Calculated properties

With PBE0-D3(BJ)//ωB97X-D3(BJ), we obtain for the product complex of the gas-phase protolysis Rh(EtCp)(CO)2 + HBr → RhBr(CO)2 + EtCpH (singlet; EtCpH: 1-ethylcyclopentadiene) (remark: not checked against measurements) an enthalpy at 298 K relative to the separated reactants of -45.1 kJ/mol.
With ωB97M-V//ωB97X-D3(BJ), we obtain for the reactant complex of the gas-phase abstraction Sc(Me-amd)3 + CH3 → Sc(CH3NC(CH2)NCH3)(Me-amd)2 + CH4 (doublet; Me-amd: N,N'-dimethylacetamidinate) (remark: not checked against measurements) an enthalpy at 298 K relative to the separated reactants of -10.1 kJ/mol.
Calculations on the reactant complex of the gas-phase abstraction Ru(C6H6)(chd) + Br → Ru(cyclo[CH2CHCHCHCHCH])(C6H6) + HBr (doublet; chd: 1,3-cyclohexadiene) with ωB97M-V//ωB97X-D3(BJ) (remark: not checked against measurements) yield an enthalpy at 298 K relative to the separated reactants of -117.2 kJ/mol.
With PW6B95-D3(BJ)//ωB97X-D3(BJ), we obtain for the reactant complex of the gas-phase abstraction TiCpCl3 + GeH3 → TiCpCl2 + GeH3Cl (S = 1/2) (remark: not checked against measurements) an enthalpy at 298 K relative to the separated reactants of -10.2 kJ/mol.
With ωB97M-V//ωB97X-D3(BJ), we obtain for the product complex of the gas-phase protolysis ScCp2Cl + HCl → ScCpCl2 + CpH (multiplicity = 1) (remark: not checked against measurements) an enthalpy at 298 K relative to the separated reactants of -69.3 kJ/mol.
Calculations on the reactant complex of the gas-phase protolysis Si(CH3)2(N(CH3)2)(OH) + H2O → Si(CH3)(N(CH3)2)(OH)2 + CH4 (singlet) with PBE0-D3(BJ)//ωB97X-D3(BJ) (remark: not checked against measurements) yield an enthalpy at 298 K relative to the separated reactants of -33.5 kJ/mol.
With PBE0-D3(BJ)//ωB97X-D3(BJ), we obtain for the exit-channel complex of the gas-phase protolysis Sc(N(CH3)2)3 + HI ⟶ Sc(N(CH3)2)2I + HN(CH3)2 (multiplicity = 1) (remark: not checked against measurements) an enthalpy at 298 K relative to the separated reactants of -261.1 kJ/mol.
With r2SCAN-D4//ωB97X-D3(BJ), we obtain for the reactant complex of the gas-phase reaction HfCp2Cl2 + Si(NH2)4 → Hf(NH2)Cp2Cl + SiCl(NH2)3 (singlet; second reactant: a molecular model of an amino group; surface modeled: silicon nitride) (remark: not checked against measurements) an enthalpy at 298 K relative to the separated reactants of -21.2 kJ/mol.
With PW6B95-D3(BJ)//ωB97X-D3(BJ), we obtain for the reactant complex (RC) for the ligand-exchange reaction HfI4 + Ga(CH3)3 → Hf(CH3)I3 + Ga(CH3)2I in the gas phase (multiplicity = 1) (remark: not checked against measurements) an enthalpy at 298 K relative to the separated reactants of -50.8 kJ/mol.
Calculations on the product complex of the gas-phase ligand exchange Sc(N(CH3)2)3 + Al(CH3)3 → Sc(N(CH3)2)2(CH3) + Al(N(CH3)2)(CH3)2 (multiplicity = 1) with PBE0-D3(BJ)//ωB97X-D3(BJ) (remark: not checked against measurements) yield an enthalpy at 298 K relative to the separated reactants of -222.6 kJ/mol.
Calculations on the reactant complex (RC) for the ligand-exchange reaction MoF5 + SiH2I2 → MoF4I + SiH2FI in the gas phase (S = 1/2) with ωB97M-V//ωB97X-D3(BJ) (remark: not checked against measurements) yield an enthalpy at 298 K relative to the separated reactants of -32.7 kJ/mol.
Calculations on the reactant complex of the gas-phase reaction MoCp2 + Si(OH)(NH2)3 → MoH(OSi(NH2)3)Cp2 (triplet; second reactant: a molecular model of a silanol on nitride; surface modeled: silicon nitride) with r2SCAN-D4//ωB97X-D3(BJ) (remark: not checked against measurements) yield an enthalpy at 298 K relative to the separated reactants of -31.2 kJ/mol.
With ωB97M-V//ωB97X-D3(BJ), we obtain for the product complex of the gas-phase protolysis Hf(N(CH3)2)4 + HCOOH → Hf(N(CH3)2)3(HCOO) + HN(CH3)2 (singlet) (remark: not checked against measurements) an enthalpy at 298 K relative to the separated reactants of -192.9 kJ/mol.
With ωB97M-V//ωB97X-D3(BJ), we obtain for the reactant complex (RC) for the ligand-exchange reaction RhCl(CO)2 + BBr3 → RhBr(CO)2 + BBr2Cl in the gas phase (multiplicity = 1) (remark: not checked against measurements) an enthalpy at 298 K relative to the separated reactants of -69.5 kJ/mol.
Calculations on the post-reactive complex for CoCl2 + AlH(CH3)2 → CoHCl + Al(CH3)2Cl (ligand exchange, gas phase) (quartet electronic state) with ωB97M-V//ωB97X-D3(BJ) (remark: not checked against measurements) yield an enthalpy at 298 K relative to the separated reactants of -163.1 kJ/mol.
With PBE0-D3(BJ)//ωB97X-D3(BJ), we obtain for the pre-reaction complex of the gas-phase protolysis TaCl5 + PH3 → Ta(PH2)Cl4 + HCl (multiplicity = 1) (remark: not checked against measurements) an enthalpy at 298 K relative to the separated reactants of -67.2 kJ/mol.
With PW6B95-D3(BJ)//ωB97X-D3(BJ), we obtain for the reactant complex of the gas-phase ligand exchange MoHCp(CO)3 + Al(CH3)3 → Mo(CH3)Cp(CO)3 + AlH(CH3)2 (multiplicity = 1) (remark: not checked against measurements) an enthalpy at 298 K relative to the separated reactants of -40.2 kJ/mol.
With r2SCAN-D4//ωB97X-D3(BJ), we obtain for the reactant complex of the gas-phase oxidative addition Rh(hfac)(CO) + SiH2Cl2 → Rh(SiH2Cl)(hfac)Cl(CO) (singlet; hfac: hexafluoroacetylacetonate) (remark: not checked against measurements) an enthalpy at 298 K relative to the separated reactants of -98.1 kJ/mol.
With PBE0-D3(BJ)//ωB97X-D3(BJ), we obtain for the encounter complex of Al(CH3)2Cl and GeH2 preceding the gas-phase insertion that yields Al(GeH2CH3)(CH3)Cl (multiplicity = 1) (remark: not checked against measurements) an enthalpy at 298 K relative to the separated reactants of -124.6 kJ/mol.
Calculations on the reactant complex of the gas-phase abstraction Cu(P(CH3)3)(acac) + Cl → Cu(CH3C(O)CHC(CH2)O)(P(CH3)3) + HCl (doublet; acac: acetylacetonate) with ωB97M-V//ωB97X-D3(BJ) (remark: not checked against measurements) yield an enthalpy at 298 K relative to the separated reactants of -228.8 kJ/mol.
Calculations on the post-reactive complex for WHCl4 + AlH3 → WH2Cl3 + AlH2Cl (ligand exchange, gas phase) (S = 1/2) with PW6B95-D3(BJ)//ωB97X-D3(BJ) (ωB97X-V for some structures) (remark: not checked against measurements; strong spin-orbit coupling is left out) yield an enthalpy at 298 K relative to the separated reactants of -229.8 kJ/mol.
Calculations on the reactant complex of the gas-phase ligand exchange Al(CH3CH(CH3)O)(CH3)2 + Ga(CH3)3 → Al(CH3)3 + Ga(CH3CH(CH3)O)(CH3)2 (multiplicity = 1) with PBE0-D3(BJ)//ωB97X-D3(BJ) (remark: not checked against measurements) yield an enthalpy at 298 K relative to the separated reactants of -59.1 kJ/mol.
With PBE0-D3(BJ)//ωB97X-D3(BJ), we obtain for the pre-reaction complex of the gas-phase protolysis Ti(CH3)Cl3 + N2H4 → Ti(NH2NH)(CH3)Cl2 + HCl (multiplicity = 1) (remark: not checked against measurements) an enthalpy at 298 K relative to the separated reactants of -72.7 kJ/mol.
Calculations on the reactant complex of the gas-phase protolysis SiF4 + (CH3)3CNH2 → SiF3NHC(CH3)3 + HF (singlet) with r2SCAN-D4//ωB97X-D3(BJ) (remark: not checked against measurements) yield an enthalpy at 298 K relative to the separated reactants of -44.1 kJ/mol.